Calculated properties

[HSE06 hybrid DFT] complex of one oxygen vacancy and 2 hydrogen atoms near the interface of Si4O5N2 on Si(001), 0.6 Å deep in Si, measured from interface 2 (remark: one site in one model; a nearby site is lower; a lower state of another sort isn't counted; not checked against measurements): ΔE_pass (molecular H2 reference, EF at Si midgap, negative if exothermic) = 0.12 eV
[HISS] complex of one nitrogen vacancy and 2 hydrogen atoms near the interface of Si3N4 on Si(001), within non-crystalline Si3N4, 3.7 Å from interface no. 1 (remark: one site in one model; the passivant doesn't stay bonded at the defect; not checked against measurements): ΔE_pass (molecular H2 reference, EF at Si midgap, negative if exothermic) = -0.80 eV
[r2SCAN meta-GGA] oxygen vacancy with 2 incorporated hydrogen atoms near the interface of amorphous La2O3 on amorphous SiO2, within non-crystalline SiO2, 1.6 Å from interface no. 1 (remark: one site in one model; the defect moves or rebonds away from this site; the passivant doesn't stay bonded at the defect; an unsure charge correction; its depth differs with its charge; not checked against measurements): energy change on passivation, atoms exchanged with H2 molecules, Fermi level at midgap of amorphous La2O3 (negative if exothermic) = -1.36 eV
[HISS] O vacancy with added 2 H near the interface of SiO2 on the polar faces of 4H-SiC, 3.1 Å into a-SiO2 from interface 1, SiO2/4H-SiC(0001) (Si face) (remark: one site in one model; its depth differs with its charge; not checked against measurements): ΔE_pass (molecular H2 reference, EF at 4H-SiC midgap, negative if exothermic) = -1.60 eV
[HSE06 hybrid DFT] an O dangling bond (backed by one Si) with added H near the interface of SiO2 on Si(110) (model 2), 3.6 Å into the amorphous SiO2 from interface 2 (remark: one site in one model; a lower structure may be missing; this method missed its lab check): ΔE_pass (molecular H2 reference, EF at Si midgap, negative if exothermic) = -2.34 eV
[HSE06 hybrid DFT] W on Ga's site with added H near the interface of amorphous SiO2 on amorphous InGaZnO4 (model 2), within non-crystalline InGaZnO4, 1.8 Å from interface no. 1 (remark: one site in one model; includes a wider rearrangement of the stack; an unsure charge correction; the passivant doesn't stay bonded at the defect; not checked against measurements): energy change on passivation, atoms exchanged with H2 molecules, Fermi level at midgap of amorphous InGaZnO4 (negative if exothermic) = -1.49 eV
[HSE06 hybrid DFT] N_O + H near the interface of amorphous Al2O3 on amorphous InGa3Zn2O8, within non-crystalline InGa3Zn2O8, 6.3 Å from interface no. 1 (remark: one site in one model; includes a wider rearrangement of the stack; an unsure charge correction; the passivant doesn't stay bonded at the defect; not checked against measurements): energy change on passivation, atoms exchanged with H2 molecules, Fermi level at midgap of amorphous InGa3Zn2O8 (negative if exothermic) = -1.81 eV
[HSE06 hybrid DFT] V_O with added H near the a-HfO2/a-Al2O3 interface, within non-crystalline Al2O3, 1.9 Å from interface no. 1 (remark: one site in one model; a lower structure may be missing; the passivant doesn't stay bonded at the defect; not checked against measurements): energy change on passivation, atoms exchanged with H2 molecules, Fermi level at midgap of amorphous HfO2 (negative if exothermic) = -0.43 eV
[HSE06 hybrid DFT] an N vacancy with added 2 H near the interface of Si3N4 on the polar faces of GaN, 1.4 Å into the GaN from interface 1, the Ga face, (0001), of GaN against Si3N4 (remark: one site in one model; the passivant doesn't stay bonded at the defect; its depth differs with its charge; not checked against measurements): E_pass (vs. H2 molecules, EF at GaN midgap, exothermic if negative) = -0.50 eV
[r2SCAN meta-GGA] C on O's site with added H near the interface of amorphous Al2O3 on amorphous InGaZnO4, 2.8 Å into the amorphous InGaZnO4 from interface 1 (remark: one site in one model; includes a wider rearrangement of the stack; an unsure charge correction; the passivant doesn't stay bonded at the defect; its depth differs with its charge; not checked against measurements): energy change on passivation, atoms exchanged with H2 molecules, Fermi level at midgap of amorphous InGaZnO4 (negative if exothermic) = -1.27 eV
[HSE06 hybrid DFT] oxygen vacancy with an added hydrogen atom near the interface of amorphous Al2O3 deposited on β-Ga2O3(-201), within non-crystalline Al2O3, 1.4 Å from interface no. 1 (remark: one site in one model; a lower structure may be missing; the passivant doesn't stay bonded at the defect; its depth differs with its charge; not checked against measurements): passivation reaction energy (negative if exothermic) exchanging atoms with H2 molecules (Fermi level at mid-gap of β-Ga2O3) = -1.78 eV